Simulation summary

## ErPt2 on Ge(001)
r2SCAN with HSE06 band edges results
remark: this method failed its lab check; 4f levels left out
Schottky barrier height for electrons: 0.46 eV
Schottky barrier height for holes: 0.19 eV

## Pb(111) on BaO-ended BaTiO3(001) (cubic perovskite structure)
r2SCAN+rVV10 results
remark: this method failed a lab check: a work of adhesion's change between two substrates
work of separation W_sep: 0.41 J/m²
min(W_sep, 2γ_metal): 0.41 J/m²
θc: 97 deg